Computed values

Calculations on Ti5TaIn4 [P4/mmm] with DFT-PBEsol yield an enthalpy of formation of -0.2 eV per atom.

Calculations on Sc5CuZn4 [P4/mmm] with DFT-PBEsol yield an enthalpy of formation of -0.4 eV per atom.